First-principles data

In6ReO12 (space group R-3, no. 148) was studied in r2SCAN shifted to the HSE06 gap, where its refractive index at long wavelengths equals 2.22, its electronic permittivity equals 4.95, its refractive index at 589 nm equals 2.15, its birefringence at long wavelengths equals 0.054, its birefringence at 589 nm equals 0.194 and its onset of direct absorption at 1 per μm equals 1.57 eV.

Within DFT (r2SCAN), K2B2Se3O10 (space group Pnma, no. 62) is found to have a computed band gap of 4.62 eV.